Simulation summary

compound  symmetry  theory  plasma frequency along a [eV]  plasma frequency along b [eV]  plasma frequency along c [eV]  highest plasma frequency of any direction [eV]
nickel selenide Ni$_2$Se$_3$  P$\bar{3}$1c  r²SCAN+rVV10  2.40  2.40  3.21  3.21